Formula  Symmetry  Case  Functional  Result
cubic diamond (C)  -  pair made of Be at a substitutional site and Si at a substitutional site, charge -1, spin 1/2, about C3v symmetry, nucleus: Be with 3 C at 1.61 Å and 1 Si at 1.86 Å, part of the defect, 1.86 Å from the atom with the most spin  DD-PBE0 on HSE06 geometries  isotropic ⁹Be hyperfine coupling a -18.6 MHz; axial ⁹Be hyperfine coupling b (A∥ = a + 2b) -5.45 MHz; quadrupole coupling eQVzz/h of ⁹Be 1.65 MHz; net spin on the atom (in its Voronoi cell) 0.232 electrons
beta-Ga2O3  C2/m, #12  pair made of Be incorporated on the Ga sublattice and F incorporated on the O sublattice, charge +1, spin 1/2, on the Ga site with 4 O at a mean 1.84 Å and the O site with 3 Ga at a mean 1.91 Å, about C1 symmetry, nucleus: Be with 3 O at 1.59 to 1.74 Å and 1 F at 1.71 Å, part of the defect, 1.74 Å from the atom with the most spin  PBEsol on HSE06 geometries  isotropic ⁹Be hyperfine coupling a 1.76 MHz; axial ⁹Be hyperfine coupling b (A∥ = a + 2b) -0.88 MHz; quadrupole coupling eQVzz/h of ⁹Be -0.82 MHz; net spin on the atom (in its Voronoi cell) -0.004 electrons
h-BN  P6_3/mmc, #194  pair made of Be incorporated on the B sublattice and a missing N atom, at the measured lattice, charge -1, spin 1/2, about C2v symmetry, nucleus: Be with 2 N at 1.58 Å, part of the defect, 2.23 Å from the atom with the most spin  DD-PBE0 on HSE06 geometries  isotropic ⁹Be hyperfine coupling a 0.89 MHz; axial ⁹Be hyperfine coupling b (A∥ = a + 2b) -0.74 MHz; net spin on the atom (in its Voronoi cell) 0.091 electrons
GaN  -  pair made of As incorporated on the N sublattice and Be incorporated on the Ga sublattice, charge 0, spin 1/2, about Cs symmetry, nucleus: Be with 3 N at 1.73 Å and 1 As at 2.28 Å, part of the defect, 2.28 Å from the atom with the most spin  HSE06  isotropic ⁹Be hyperfine coupling a 3.13 MHz; axial ⁹Be hyperfine coupling b (A∥ = a + 2b) -1.57 MHz; quadrupole coupling eQVzz/h of ⁹Be 1.62 MHz; field-gradient asymmetry η 0.00; net spin on the atom (in its Voronoi cell) 0.077 electrons; net s spin on the atom (in its PAW sphere) -0.002 electrons